Q: What does DFT (r2SCAN) give for Fe11Si5 (Pm-3m)?
A: The V/N is 11 Å³ per atom.